When Rb₂LiUCl₆ [Fm-3m, cubic] is calculated with HSE06, the computed minimum vertical gap between the valence and conduction bands is 2.97 eV.
When Pt2Ag5Au5 [C2/m] is calculated with r2SCAN, the mean imaginary dielectric constant ε₂ due to interband transitions at wavelengths of 800 to 2500 nm is 39.